{"formula": "Al₂Ni (100) surface", "sg": "Immm", "case": "4.7 Å film", "xc": "GGA-PBEsol", "surface energy [J/m2]": 1.74}
{"formula": "Mo₃S₇SeW", "sg": "Cm", "xc": "MACE-MPA-0+D3(BJ) (machine-learned potential)", "volume [Å³/atom]": 18.1}
{"formula": "AsMnS₄", "sg": "C2/m", "case": "freestanding sheet, 1 layer", "xc": "HSE06", "calculated band gap [eV]": 0.00}
{"formula": "Hf₆Sn₂Zn (10-10) surface", "sg": "P-62m", "case": "13.2 Å film", "xc": "HSE06", "work function [eV]": 4.02}
{"formula": "H₂N₂TiZr", "sg": "P4mm", "xc": "LDA", "energy of mixing from ZrNH and TiNH in the P4/nmm structure [meV/atom]": 24.93}
{"formula": "manganese tetraboride (MnB₄)", "case": "(010)-oriented slab, about 11 Å thick, with Al for the outermost B", "xc": "r²SCAN", "remark": "doubtful", "net magnetic moment [μB/atom]": 0.01}
{"formula": "Ge₂PtTi₆", "sg": "P-62m", "xc": "r²SCAN", "volume [Å³/atom]": 16.4}
{"formula": "rock-salt titanium carbide", "case": "substitutional Re on the Ti site, 1 in 16", "xc": "PET-MAD-S 1.6 (machine-learned potential)", "substitution energy [eV]": 2.10}
{"formula": "AlIn₈ (100) surface", "sg": "I4/mmm", "case": "10.1 Å film", "xc": "HISS", "remark": "doubtful: it includes the strain energy of another functional's geometry", "surface energy [J/m2]": 0.41}
{"formula": "FMg₂N (001) surface", "sg": "I4₁/amd", "case": "5.0 Å film", "xc": "r²SCAN", "surface energy [J/m2]": 0.99}
{"formula": "Se₄SiY₅ (100) surface", "sg": "I4/m", "case": "18.1 Å film", "xc": "r²SCAN+SOC", "work function [eV]": 2.55}
{"formula": "Ag₅Al₄", "sg": "I4/mmm", "case": "neutral vacancy on the Ag sublattice (next to 6 Ag and 6 Al), 27-atom cell, Al-rich", "xc": "GGA-PBEsol", "formation energy [eV]": 0.59}